Calculated properties

B2 Cr1 Zr2 in P4/mbm, No. 127 was studied in PBE (remark: not the ground state), where its ρ equals 6.473 g/cm^3, its average nearest-neighbor distance equals 2.243 Å, its lattice parameter along the a axis equals 6.208 Å, its c equals 3.409 Å and its ⟨d⟩ from the Zr site to its 6 NNs equals 2.522 Å.